DFT results

C26H16Te2 (space group P2/c) was studied in r2SCAN+D3(BJ), where its computed bandgap equals 2.26 eV.
BaRuPF (space group P4/nmm) (+1% axial strain in the [100] direction) was studied in r2SCAN, where its computed bandgap equals 0.00 eV.